DFT results

1. low-density a-InGaZnO₄ model with ρ = 4.75 g·cm⁻³, Ga atom (bonded to 4 O at 1.83 to 1.89 Å), defect-free, melt-quenched sample 6: r²SCAN with semicore states (remark: such values missed their lab check; a learned potential made the glass) ⁷¹Ga NMR quadrupolar coupling parameter C_Q -19.4 MHz